When the H-P pair (H$_{\mathrm{i}}$–P$_{\mathrm{Te}}$) in CdTe (charge 0, atom: Cd with 1 P at 2.54 Å and 3 Te at 2.87 Å, 2.5 Å from the defect) is calculated with HSE06 ΔSCF on r²SCAN geometries (remark: such values missed their lab check, which had only other elements), the Cd 3d core-electron binding energy shift (ΔCEBE) relative to the pristine lattice is -0.18 eV.